formula  space group  system  method  result
CsNa2P  Fm-3m  -  PET-OMat-S (machine-learned potential)  lowest zone-center optical phonon frequency (negative if imaginary) 72.80 cm⁻¹
AlGa7TeSe7  P3m1  at 2 GPa  GW (G0W0 from r2SCAN)  computed band gap 1.54 eV